{"formula": "amorphous Al2O3 with 7.2 F per nm²", "case": "reaction Al(acac)3* → Al vacancy + Al(acac)3(g) at a top Al atom (originally bonded to 2 O and 2 F), 1.11 nm² cell", "xc": "RPBE//r²SCAN+rVV10", "remark": "not checked against measurements; a state may be metastable; crowded by its periodic images; one patch of a glass that a learned potential made; the surface is metastable, as it has a lower form", "ΔE_des of the etch product [eV]": -0.69}
{"formula": "Mo4 cluster on defective freestanding 1L-MoS2, with 1 of every 16 top-face S atoms missing", "case": "no chemical reaction with the support", "xc": "rev-vdW-DF2", "remark": "the same calculation in r2SCAN+rVV10 missed its lab check; rests on an intact structure that is metastable against reacting with the surface; the flat form isn't level", "energy of the heaped or upright form less the flat-lying form [eV]": -0.13}
{"formula": "alpha-Ti", "case": "diffusion of the Ga_Ti-V_Ti complex, path: the lowest for long-range travel within one plane", "xc": "DFT-PBEsol", "remark": "a rival form or path lies close; this method missed its lab check", "lowest eigenvalue of the saddle-point elastic dipole tensor relative to the orientation-averaged ground state (positive for lattice expansion) [eV]": -3.1, "middle principal value of the elastic dipole difference between the transition state and the orientational average of the ground state, positive for expansion [eV]": -1.7, "largest principal value of the saddle-point elastic dipole tensor relative to the orientationally averaged ground-state dipole tensor (positive for lattice expansion) [eV]": 9.2}
{"formula": "hydrogen interstitial (H_i) in a-In-Ga-Zn-O with In:Ga:Zn = 3:1:2", "case": "168-atom cell, configuration 6, Fermi energy at the conduction band edge, ½H2 reference", "xc": "DFT-r2SCAN", "remark": "a learned potential made the glass; not checked against measurements; includes a lasting rearrangement of the glass", "energy of formation at the most favourable site as a hydroxyl group with two neighbouring trapped electrons (charge -1) [eV]": 1.09}
{"formula": "Rh", "sg": "Fm-3m", "case": "[111] compression with full transverse and shear relaxation", "xc": "DFT-PBEsol", "remark": "not checked against measurements; in r2SCAN an instability sets in before the peak", "ideal compressive strength (first maximum of the true stress) [GPa]": 81.9, "compressive ε_eng at σ_peak [%]": 15.1}
{"formula": "SiH2(a) → SiH(a) + H(a) on NiSi(111)-Ni/Si", "xc": "rev-vdW-DF2", "remark": "this method missed its lab check; the saddle has no imaginary mode on a rigid slab; the surface itself rearranges", "transition-state energy relative to the adsorbed reactant [eV]": 0.30}
{"formula": "amorphous InGaZnO4 generated with a cooling rate of 270 K/ps", "case": "In atom (bonded to 5 O at 2.09 to 2.20 Å), pristine, quenched model 6", "xc": "LAK on r²SCAN geometries", "remark": "such values missed their lab check, which had only other elements; a learned potential made the glass", "¹¹⁵In quadrupolar coupling constant C_Q [MHz]": 172}
{"formula": "the gas-phase dissociative electron attachment e⁻ + Ga(iPr)2 → Ga(iPr) + iPr⁻", "xc": "ωB97M-V//ωB97X-D3(BJ)", "remark": "not checked against measurements", "reaction threshold energy from thermochemistry at 0 K [eV]": 1.32}
{"formula": "anatase TiO2 with 1 N for O and 1 F for O in 16 formula units", "case": "lowest arrangement found, stress-free, space group Pmm2, the ideal anatase cell's axes a ≤ b", "xc": "DFT-PBEsol", "remark": "the same calculation in PBEsol on the r2SCAN+rVV10 structure missed its lab check", "electronic dielectric constant along a": 6.81, "optical dielectric constant along the b axis": 6.78, "optical-frequency dielectric constant for E ∥ c": 6.29}
{"formula": "quartz (SiO2)", "sg": "P3221", "case": "Si_i, charge +4, atom: O with 3 Si at 1.73 to 1.80 Å, 1.8 Å from the defect", "xc": "r²SCAN ΔSCF", "remark": "such values missed their lab check; an unsure alignment", "ΔBE(O 1s) vs. defect-free bulk [eV]": 5.38, "initial-state contribution to the O 1s core-level shift relative to the perfect crystal [eV]": 5.68}
{"formula": "Mo", "sg": "Im-3m", "case": "glide on (110) with slip vector 1/2[1-11], ε_∥ = −2% (biaxial, in-plane, tension positive)", "xc": "RPBE on r²SCAN geometries", "remark": "not checked against measurements", "unstable stacking-fault energy, relaxed only along the normal [mJ/m²]": 1310}
{"formula": "a-InGaZnO (In:Ga:Zn = 2:1:3)", "case": "O atom (bonded to 1 In and 3 Zn; 3.40 Å from the defect) at interstitial H (charge -1; as a hydroxyl; nearest metals Zn at 2.5 Å, Zn at 2.5 Å, Zn at 2.6 Å, In at 2.7 Å and In at 2.7 Å)", "xc": "HSE06 on r²SCAN geometries", "remark": "such values missed their lab check; a learned potential made the glass; metals trap two of the electrons, and in HSE06 such forms are almost never as stable as charge +1; includes a lasting rearrangement of the glass; the sign means little, as η is near 1", "¹⁷O quadrupolar coupling constant C_Q [MHz]": -2.98}
{"formula": "bare NiAl(110)", "case": "surface Al atom (bonded to 6 Ni and 4 Al, and to O of the adsorbate; level with the adsorbate-free surface's top heavy atom; one of 2 alike) beside reacted N2O (split into N2 (on Ni) and O (on Al and Ni)), coverage 1.08 per nm²", "xc": "r²SCAN on r²SCAN+rVV10 geometries", "remark": "other products may be lower", "Al Bader charge (ground state) [e]": 1.82, "Q_Bader of Al (final state, incl. core-hole charge) [e]": 0.64}
{"formula": "product complex of the gas-phase protolysis Ir(EtCp)(chd) + N2H4 → Ir(NH2NH)(chd) + EtCpH", "case": "singlet; EtCpH: 1-ethylcyclopentadiene, chd: 1,3-cyclohexadiene", "xc": "PBE0-D3(BJ)//ωB97X-D3(BJ)", "remark": "not checked against measurements", "enthalpy at 298 K with respect to the infinitely separated reactants [kJ/mol]": 75.7}
{"formula": "amorphous In-Ga-Zn oxide (In:Ga:Zn = 2:3:1)", "case": "36 Ga atoms, defect-free, quenched sample 2", "xc": "HSE06 on r²SCAN geometries", "remark": "such values missed their lab check; a learned potential made the glass", "⁷¹Ga C_Q magnitude averaged over all sites [MHz]": 16.8, "average magnitude of C_Q(⁷¹Ga) for the 23 Ga atoms bonded to 4 O [MHz]": 17.6, "average magnitude of C_Q(⁷¹Ga) for the 12 Ga atoms bonded to 5 O [MHz]": 15.8}
{"formula": "GaP", "sg": "F-43m", "case": "Cu_i at a (110) anti-phase boundary (APB), after a lateral shift from the ideal structure, charge state +1", "xc": "PBEsol on rescaled r²SCAN geometries (VASP)", "remark": "not checked against measurements", "defect–fault interaction energy at the energetically preferred fault site, negative if attractive [eV]": 0.029, "E_seg at the most stable site near the fault, negative for binding [eV]": -0.023}
{"formula": "gas-phase reaction Si(OCH3)3(CH2CH2CH3) + Si(O)(OSiH3)3 → Si(OCH3)3(CH2CH2CH2) + Si(OH)(OSiH3)3", "case": "second reactant: a molecular model of a non-bridging oxygen, which is an Si-O radical; surface modeled: silica", "xc": "transition-state theory with Eckart tunneling on r²SCAN-D4//ωB97X-D3(BJ)", "remark": "not checked against measurements; overstated, as the saddle lies below the reactants", "base-10 logarithm of the limiting high-pressure rate constant k_∞ in cm³ molecule⁻¹ s⁻¹ at 100 °C": -11.8, "base-10 logarithm of the limiting high-pressure rate constant k_∞ in cm³ molecule⁻¹ s⁻¹ at 200 °C": -13.0, "base-10 logarithm of the limiting high-pressure rate constant k_∞ in cm³ molecule⁻¹ s⁻¹ at 300 °C": -13.8, "base-10 logarithm of the limiting high-pressure rate constant k_∞ in cm³ molecule⁻¹ s⁻¹ at 400 °C": -14.3}
{"formula": "single gas-phase pair of neutral Be and Xe atoms", "case": "lowest-energy electronic state found", "xc": "scalar-relativistic r²SCAN", "HOMO energy at 2.6 Å [eV]": -4.56, "HOMO energy at 2.8 Å [eV]": -4.86, "HOMO energy at 3 Å [eV]": -5.11, "HOMO energy at 3.25 Å [eV]": -5.35, "HOMO energy at 3.5 Å [eV]": -5.51, "HOMO energy at 3.75 Å [eV]": -5.62}
{"formula": "monoclinic ZrO2", "sg": "P21/c", "case": "Ga on Zr's site next to a vacancy of O, charge -1, on the O site with 3 Zr at 2.05 to 2.16 Å, atom: Zr with 6 O at 2.00 to 2.26 Å, 2.2 Å from the defect", "xc": "DFT-r2SCAN", "net Bader charge on Zr in the ground state [e]": 2.57, "change in Zr Bader charge relative to the perfect crystal [e]": -0.10}
{"formula": "zinc-blende InP", "case": "V_In, charge -1, spin 1, about C2v symmetry, nucleus: P with 4 In at 2.56 to 2.57 Å, 4.09 Å from the atom with the most spin, mean of 4 alike", "xc": "DD-PBE0 on HSE06 geometries", "remark": "a lower, rearranged state exists; the ground state is unsure", "∫(ρ↑ − ρ↓) dV over the atom's Voronoi cell [electrons]": 0.045}
{"formula": "P_ad on CoAl(110) (mixed Al/Co termination)", "case": "phosphorus coverage of 1.5 nm⁻², most stable position", "xc": "rev-vdW-DF2", "remark": "this method missed its lab check on pure metals", "binding energy of P to the surface with respect to gaseous PH3 minus 3/2 H2 (negative when exothermic) [eV]": -1.57}
{"formula": "electron-impact ion-pair formation from gas-phase NiHBr giving NiBr⁺ and H⁻", "xc": "r²SCAN-D4//ωB97X-D3(BJ)", "remark": "not checked against measurements; a ground state's spin is unsure", "reaction threshold energy from thermochemistry at 0 K [eV]": 10.52}
{"formula": "clean (111) surface of iridium", "case": "intact adsorbed benzotriazole, adsorbed at a surface density of 0.98 × 10¹⁴ per cm²", "xc": "r²SCAN on r²SCAN+rVV10 geometries", "work function Φ of the adsorbate/substrate system [eV]": 4.41}
{"formula": "the gas-phase reaction SiI2(CH3)2 → SiI(CH3)2 + I", "xc": "ωB97M-V//PBE0-D3(BJ)", "reaction enthalpy at 298 K [kJ/mol]": 314.0}
{"formula": "adsorbed Ni(CH2CHCH2)2 on Si-terminated NiSi2(111)", "xc": "r²SCAN+rVV10//rev-vdW-DF2", "remark": "the same calculation in rev-vdW-DF2 missed its lab check on binding energies", "adsorption free energy in the harmonic approximation at 200 °C and 10 Pa [eV]": -1.76, "adsorption free energy in the harmonic approximation at 300 °C and 10 Pa [eV]": -1.48, "adsorption free energy in the harmonic approximation at 400 °C and 10 Pa [eV]": -1.20}
{"formula": "W", "sg": "Im-3m", "case": "substrate-free layer, 0.45 nm thick, parallel to the (110) plane, d = 2 ML, current parallel to [001], T = 300 K", "xc": "RPBE on rescaled r²SCAN geometries", "remark": "not checked against measurements", "G_ball/W [G₀/nm]": 8.94, "conductance per unit cross-section in the ballistic limit [×10¹⁵ S/m²]": 1.53, "Sharvin conductance per unit area relative to the bulk value": 1.70, "fraction of bulk conductivity at the same constant scattering time": 1.19}
{"formula": "yttrium and tungsten co-doped tetragonal-phase ZrO2 (P42/nmc), at 12.5% and 6.25% of cation sites, respectively", "case": "σ = 0, single SQS configuration, Zr26Y4W2O64", "xc": "DFT-r2SCAN", "remark": "not checked against measurements; the tetragonal cell is distorted, and is tetragonal only on average", "ε_∞ (mean)": 4.99}
{"formula": "gaseous In(allyl)Me2", "case": "name: (allyl)dimethylindium", "xc": "ωB97M-V//ωB97X-D3(BJ)", "C 2p character of the orbital vacated on vertical ionization [%]": 83, "In 5p character of the orbital vacated on vertical ionization [%]": 8, "root-mean-square radius of the orbital emptied on vertical ionisation [Å]": 2.0}
{"formula": "Ta2O5 with an amorphous structure", "case": "reaction Ta-O + H2O → Ta-OH + H-O of one molecule with one Ta-O bond, arithmetic mean across 3 typical bonds", "xc": "PBE0-D3(BJ) on r²SCAN+rVV10 geometries", "remark": "barely checked against measurements; a learned potential made the glass; probably about 0.2 eV too low, to judge by coupled cluster on molecules; the search is unsure in glasses with a metal; at some sites the attacked bond doesn't fully break; at some sites a higher saddle may lie on the way", "saddle-point energy (isolated molecule + pristine glass taken as zero) [eV]": 1.16}
{"formula": "a free-standing (001) film of 6 cation layers cut from polar orthorhombic (Pca21) HfO2", "case": "polar axis c, with 1 × (F⁻ added on the positive face and H⁺ added on the negative face) per 26 Å² cell", "xc": "r²SCAN+rVV10", "remark": "not checked against measurements", "effective coordination number in cation layer 1, counted from the positively polarized surface": 5.5, "effective coordination number in cation layer 2, counted from the positively polarized surface": 6.9, "effective coordination number in cation layer 3, counted from the positively polarized surface": 6.8, "effective coordination number in cation layer 4, counted from the positively polarized surface": 6.8, "effective coordination number in cation layer 5, counted from the positively polarized surface": 6.7, "effective coordination number in cation layer 6, counted from the positively polarized surface": 5.8}
{"formula": "electron-impact ion-pair formation from gas-phase ReOF5 giving ReOF4⁺ and F⁻", "xc": "ωB97M-V//ωB97X-D3(BJ)", "remark": "not checked against measurements", "reaction threshold energy from thermochemistry at 0 K [eV]": 9.90}
{"formula": "wurtzite GaN containing 33.3 at.% gadolinium relative to total cations", "case": "(0001) film, -2% biaxial strain, one Ga32Gd16N48 SQS", "xc": "DFT (LDA)", "remark": "not checked against measurements", "clamped static relative permittivity perpendicular to the c axis": 12.29, "clamped static relative permittivity along the c axis": 14.12}